Simulation summary

MoO2Cl2 + Al(C2H5)3 → MoO2(C2H5)Cl + Al(C2H5)2Cl TS (ligand exchange, gas phase), singlet path; ωB97X-D3(BJ); breaking Mo–Cl bond length: 2.23 Å; Mo–Cl Mayer BO (bond being broken): 1.09; breaking Al–C bond length: 2.01 Å; Al–C Mayer BO (bond being broken): 0.90; length of the developing molybdenum–carbon bond: 3.21 Å; Mayer's bond order for the nascent molybdenum-carbon bond: 0.16
Cu (space group Fm-3m, #225), substitutional Mo-Cl pair (both on Cu sites), 108-site supercell; DFT (r2SCAN); d(Mo–Cl) in the lowest-energy structure found: 4.56 Å
the gas-phase insertion MoOCl3 + SiCl2 → MoO(SiCl3)Cl2; ωB97X-D3(BJ); Mo–Cl interatomic distance for the bond that reacts in the first reactant: 2.24 Å; Mayer bond order (MBO) of the reactive Mo–Cl bond in the first reactant: 1.09; Hirshfeld charge of Mo in the first reactant: 0.76 e
the reactant complex of the gas-phase reaction MoOCl4 + cyclo[OSiH2OSiH2] → MoO(OSiH2OSiH2Cl)Cl3, singlet; second reactant: a molecular model of a siloxane ring of two Si; surface modeled: silica; ωB97X-D3(BJ); r(Mo–Cl) of the scissile bond: 2.31 Å; Mayer bond order of the Mo–Cl bond broken in the reaction: 1.03; r(Si–O) of the scissile bond: 1.70 Å; Mayer bond order of the Si–O bond broken in the reaction: 0.86; Mo-O bond distance (bond that forms during the reaction): 2.28 Å; molybdenum-oxygen bond order from Mayer analysis for the bond that the reaction forms: 0.21
gas-phase reaction MoOCl4 + cyclo[OSiH2OSiH2OSiH2] → MoO(OSiH2OSiH2OSiH2Cl)Cl3, second reactant: a molecular model of a siloxane ring of three Si; surface modeled: silica; ωB97X-D3(BJ) (remark: the new group bends back onto the metal, which a surface may not allow); d(Mo–Cl) of the broken bond in the product: 5.32 Å; MBO of the broken Mo–Cl bond in the product: 0.00; interatomic distance R(Mo-O) of the newly created bond in the product: 1.83 Å; Mayer bond order (MBO) of the newly formed Mo–O bond in the product: 1.02; interatomic distance R(Si-Cl) of the newly created bond in the product: 2.05 Å; Mayer bond order (MBO) of the newly formed Si–Cl bond in the product: 1.14
product complex for the gas-phase ligand-exchange reaction MoCl5 + AlH3 → MoHCl4 + AlH2Cl, doublet; ωB97X-V; r(Mo–Cl) of the scissile bond: 4.31 Å; Mayer bond order of the Mo–Cl bond broken in the reaction: 0.00; r(Al–H) of the scissile bond: 2.66 Å; Mayer bond order of the Al–H bond broken in the reaction: 0.02; Mo-H bond distance (bond that forms during the reaction): 1.65 Å; molybdenum-hydrogen bond order from Mayer analysis for the bond that the reaction forms: 0.90
gaseous MoCl3(NCMe)⁺, triplet, cation of: (acetonitrile)trichloromolybdenum; ωB97X-D3(BJ); Mo–Cl distance (center to ligand): 2.192 Å; R_Mo–N: 2.033 Å; Cl–Mo–Cl angle: 116 °; bond angle ∠(Cl–Mo–N): 101 °
gaseous MoCl(OH)⁺, quartet, cation of: chloro(hydroxo)molybdenum; ωB97X-D3(BJ); R_Mo–Cl: 2.174 Å; R_Mo–O: 1.785 Å; bond angle ∠(Cl–Mo–O): 140 °
gas-phase reaction MoOCl4 + Si(OOH)(OSiH3)3 → MoO(OOSi(OSiH3)3)Cl3 + HCl, second reactant: a molecular model of a hydroperoxide; surface modeled: silica; ωB97X-D3(BJ); Mo–Cl interatomic distance for the bond that reacts in the first reactant: 2.27 Å; Mayer bond order (MBO) of the reactive Mo–Cl bond in the first reactant: 1.09; Hirshfeld charge of Mo in the first reactant: 0.82 e; internuclear distance of the reacting H–O bond in the second reactant: 0.97 Å; Mayer bond index for the H-O bond that reacts in the second reactant: 0.96
product complex for the gas-phase ligand-exchange reaction MoCl5 + AlI3 → MoCl4I + AlClI2, doublet; ωB97X-D3(BJ); r(Mo–Cl) of the scissile bond: 2.58 Å; Mayer bond order of the Mo–Cl bond broken in the reaction: 0.54; r(Al–I) of the scissile bond: 5.44 Å; Mayer bond order of the Al–I bond broken in the reaction: 0.00; Mo-I bond distance (bond that forms during the reaction): 2.54 Å; molybdenum-iodine bond order from Mayer analysis for the bond that the reaction forms: 1.39
gaseous MoClBr⁻, sextet, anion of: bromochloromolybdenum; ωB97X-D3(BJ); R_Mo–Cl: 2.429 Å; R_Mo–Br: 2.569 Å; bond angle ∠(Br–Mo–Cl): 180 °
gas-phase ligand-exchange reaction MoCl4 + SiH(CH3)3 → MoHCl3 + SiCl(CH3)3; ωB97X-D3(BJ); Mo–Cl interatomic distance for the bond that reacts in the first reactant: 2.22 Å; Mayer bond order (MBO) of the reactive Mo–Cl bond in the first reactant: 1.12; Hirshfeld charge of Mo in the first reactant: 0.61 e; internuclear distance of the reacting Si–H bond in the second reactant: 1.49 Å; Mayer bond index for the Si-H bond that reacts in the second reactant: 0.94; net atomic charge of Si in the second reactant from Hirshfeld analysis: 0.36 e
prereaction complex for gas-phase formation of Mo(CH3O)Cl3 and HCl from MoCl4 and CH3OH by protonolysis, triplet; ωB97X-D3(BJ); r(Mo–Cl) of the scissile bond: 2.25 Å; Mayer bond order of the Mo–Cl bond broken in the reaction: 1.03; r(H–O) of the scissile bond: 0.97 Å; Mayer bond order of the H–O bond broken in the reaction: 0.94; Mo-O bond distance (bond that forms during the reaction): 2.26 Å; molybdenum-oxygen bond order from Mayer analysis for the bond that the reaction forms: 0.28
MoCl5···SiH(OSiH3)3 reactant complex leading to Mo(Si(OSiH3)3)Cl4 and HCl in the gas phase, doublet; second reactant: a molecular model of a hydride; surface modeled: silica; ωB97X-D3(BJ); r(Mo–Cl) of the scissile bond: 2.25 Å; Mayer bond order of the Mo–Cl bond broken in the reaction: 1.18; r(H–Si) of the scissile bond: 1.46 Å; Mayer bond order of the H–Si bond broken in the reaction: 0.99; Mo-Si bond distance (bond that forms during the reaction): 3.45 Å; molybdenum-silicon bond order from Mayer analysis for the bond that the reaction forms: 0.00
protonolysis reaction MoCl4(g) + HI(g) → MoCl3I(g) + HCl(g); ωB97X-D3(BJ); Mo–Cl interatomic distance for the bond that reacts in the first reactant: 2.22 Å; Mayer bond order (MBO) of the reactive Mo–Cl bond in the first reactant: 1.12; Hirshfeld charge of Mo in the first reactant: 0.61 e; internuclear distance of the reacting H–I bond in the second reactant: 1.61 Å; Mayer bond index for the H-I bond that reacts in the second reactant: 0.99
formation of MoO(SiCl3)Cl3 from MoOCl4 and SiCl2 via gas-phase insertion; ωB97X-D3(BJ); d(Mo–Cl) of the broken bond in the product: 3.63 Å; MBO of the broken Mo–Cl bond in the product: 0.05; interatomic distance R(Mo-Si) of the newly created bond in the product: 2.57 Å; Mayer bond order (MBO) of the newly formed Mo–Si bond in the product: 0.84; interatomic distance R(Si-Cl) of the newly created bond in the product: 2.03 Å; Mayer bond order (MBO) of the newly formed Si–Cl bond in the product: 1.22
MoCl4 + Al(N(CH3)2)3 → Mo(N(CH3)2)Cl3 + Al(N(CH3)2)2Cl (ligand exchange, gas phase); ωB97X-D3(BJ); Mo–Cl interatomic distance for the bond that reacts in the first reactant: 2.22 Å; Mayer bond order (MBO) of the reactive Mo–Cl bond in the first reactant: 1.12; Hirshfeld charge of Mo in the first reactant: 0.61 e; internuclear distance of the reacting Al–N bond in the second reactant: 1.78 Å; Mayer bond index for the Al-N bond that reacts in the second reactant: 1.11; net atomic charge of Al in the second reactant from Hirshfeld analysis: 0.58 e
protonolysis reaction MoCl4(g) + N2H4(g) → Mo(NH2NH)Cl3(g) + HCl(g); ωB97X-D3(BJ); Mo–Cl interatomic distance for the bond that reacts in the first reactant: 2.22 Å; Mayer bond order (MBO) of the reactive Mo–Cl bond in the first reactant: 1.12; Hirshfeld charge of Mo in the first reactant: 0.61 e; internuclear distance of the reacting H–N bond in the second reactant: 1.02 Å; Mayer bond index for the H-N bond that reacts in the second reactant: 0.99
gas-phase ligand exchange MoO2Cl2 + Al(N(CH3)2)3 → MoO2(N(CH3)2)Cl + Al(N(CH3)2)2Cl; ωB97X-D3(BJ); Mo–Cl interatomic distance for the bond that reacts in the first reactant: 2.24 Å; Mayer bond order (MBO) of the reactive Mo–Cl bond in the first reactant: 1.00; Hirshfeld charge of Mo in the first reactant: 0.89 e; internuclear distance of the reacting Al–N bond in the second reactant: 1.78 Å; Mayer bond index for the Al-N bond that reacts in the second reactant: 1.11; net atomic charge of Al in the second reactant from Hirshfeld analysis: 0.58 e
gaseous MoOCl; PBE0-D3(BJ); distance from the Mo center to the coordinated Cl atom: 2.282 Å; distance from the Mo center to the coordinated O atom: 1.661 Å; intrinsic atomic orbital charge of the central Mo atom: 0.96 e; partial atomic charge of the central Mo by Bader partitioning: 1.43 e
gas-phase ligand-exchange reaction MoCl5 + AlH(CH3)2 → MoHCl4 + Al(CH3)2Cl; ωB97X-D3(BJ); Mo–Cl interatomic distance for the bond that reacts in the first reactant: 2.28 Å; Mayer bond order (MBO) of the reactive Mo–Cl bond in the first reactant: 1.13; Hirshfeld charge of Mo in the first reactant: 0.65 e; internuclear distance of the reacting Al–H bond in the second reactant: 1.59 Å; Mayer bond index for the Al-H bond that reacts in the second reactant: 0.94; net atomic charge of Al in the second reactant from Hirshfeld analysis: 0.55 e
reactant-side complex (MoCl5 + Si(OH)(OSiH3)3 → Mo(OH)Cl4 + SiCl(OSiH3)3, gas phase), doublet; second reactant: a molecular model of a lone silanol; surface modeled: silica; ωB97X-D3(BJ); r(Mo–Cl) of the scissile bond: 2.33 Å; Mayer bond order of the Mo–Cl bond broken in the reaction: 1.00; r(Si–O) of the scissile bond: 1.68 Å; Mayer bond order of the Si–O bond broken in the reaction: 0.96; Mo-O bond distance (bond that forms during the reaction): 2.22 Å; molybdenum-oxygen bond order from Mayer analysis for the bond that the reaction forms: 0.29
reaction intermediate of MoOCl4 + AlH(CH3)2 → MoH(O)Cl3 + Al(CH3)2Cl (ligand exchange, gas phase), singlet, with both the old and the new bonds; ωB97X-V; r(Mo–Cl) of the scissile bond: 2.64 Å; Mayer bond order of the Mo–Cl bond broken in the reaction: 0.54; r(Al–H) of the scissile bond: 1.90 Å; Mayer bond order of the Al–H bond broken in the reaction: 0.18; Mo-H bond distance (bond that forms during the reaction): 1.70 Å; molybdenum-hydrogen bond order from Mayer analysis for the bond that the reaction forms: 0.72
MoCl5···Si(NH2)4 reactant complex leading to Mo(NHSi(NH2)3)Cl4 and HCl in the gas phase, doublet; second reactant: a molecular model of an amino group; surface modeled: silicon nitride; ωB97X-D3(BJ); r(Mo–Cl) of the scissile bond: 2.30 Å; Mayer bond order of the Mo–Cl bond broken in the reaction: 1.09; r(H–N) of the scissile bond: 1.02 Å; Mayer bond order of the H–N bond broken in the reaction: 0.91; Mo-N bond distance (bond that forms during the reaction): 2.26 Å; molybdenum-nitrogen bond order from Mayer analysis for the bond that the reaction forms: 0.51
product complex for the gas-phase ligand-exchange reaction MoCl5 + BH3 → MoHCl4 + BH2Cl, doublet; ωB97X-V; r(Mo–Cl) of the scissile bond: 3.83 Å; Mayer bond order of the Mo–Cl bond broken in the reaction: 0.03; r(B–H) of the scissile bond: 2.86 Å; Mayer bond order of the B–H bond broken in the reaction: 0.00; Mo-H bond distance (bond that forms during the reaction): 1.65 Å; molybdenum-hydrogen bond order from Mayer analysis for the bond that the reaction forms: 0.87
gas-phase ligand-exchange reaction MoF6 + TiCl4 → MoClF5 + TiCl3F; ωB97X-D3(BJ); d(Mo–Cl) of the new bond in the first product: 2.24 Å; Mayer bond order of the first product's new molybdenum–chlorine bond: 1.19; Mo Hirshfeld charge (first product): 1.06 e; length of the newly formed Ti–F bond in the second product: 1.73 Å; Mayer's bond order for the new titanium-fluorine bond in the second-listed product: 1.03; Hirshfeld charge on Ti in the second product: 0.52 e
gas-phase protolysis MoOCl4 + HN(CH3)2 → MoO(N(CH3)2)Cl3 + HCl; ωB97X-D3(BJ); Mo–Cl interatomic distance for the bond that reacts in the first reactant: 2.27 Å; Mayer bond order (MBO) of the reactive Mo–Cl bond in the first reactant: 1.09; Hirshfeld charge of Mo in the first reactant: 0.82 e; internuclear distance of the reacting H–N bond in the second reactant: 1.01 Å; Mayer bond index for the H-N bond that reacts in the second reactant: 0.98
the transition state of the gas-phase reaction MoOCl4 + cyclo[OSiH2OSiH2] → MoO(OSiH2OSiH2Cl)Cl3, singlet path; second reactant: a molecular model of a siloxane ring of two Si; surface modeled: silica; ωB97X-D3(BJ); breaking Mo–Cl bond length: 2.66 Å; Mo–Cl Mayer BO (bond being broken): 0.52; breaking Si–O bond length: 1.91 Å; Si–O Mayer BO (bond being broken): 0.53; length of the developing molybdenum–oxygen bond: 2.00 Å; Mayer's bond order for the nascent molybdenum-oxygen bond: 0.51
the gas-phase ligand exchange MoO2Cl2 + SiH3N(CH3)2 → MoO2(N(CH3)2)Cl + SiH3Cl; ωB97X-D3(BJ); Mo–Cl interatomic distance for the bond that reacts in the first reactant: 2.24 Å; Mayer bond order (MBO) of the reactive Mo–Cl bond in the first reactant: 1.00; Hirshfeld charge of Mo in the first reactant: 0.89 e; internuclear distance of the reacting Si–N bond in the second reactant: 1.72 Å; Mayer bond index for the Si-N bond that reacts in the second reactant: 1.11; net atomic charge of Si in the second reactant from Hirshfeld analysis: 0.34 e
gaseous MoCl6; PBE0-D3(BJ); interatomic distance between the central molybdenum atom and the chlorine atom of the ligand: 2.278 Å; intrinsic atomic orbital (IAO) charge of the central Mo atom: 1.27 e; QTAIM atomic charge q(Mo) at the central atom: 2.34 e
MoCl5 + SiH4 → Mo(SiH3)Cl4 + HCl (silylation, gas phase); ωB97X-D3(BJ); Mo–Cl interatomic distance for the bond that reacts in the first reactant: 2.28 Å; Mayer bond order (MBO) of the reactive Mo–Cl bond in the first reactant: 1.13; Hirshfeld charge of Mo in the first reactant: 0.65 e; internuclear distance of the reacting H–Si bond in the second reactant: 1.48 Å; Mayer bond index for the H-Si bond that reacts in the second reactant: 0.96
gaseous MoCl3(NCMe)2⁺, triplet, cation of: bis(acetonitrile)trichloromolybdenum; ωB97X-D3(BJ); Mo–Cl distance (center to ligand): 2.217 Å; Mo–N distance (center to ligand): 2.124 Å; Cl–Mo–Cl angle: 120 °; bond angle ∠(Cl–Mo–N): 90 °; N–Mo–N angle: 180 °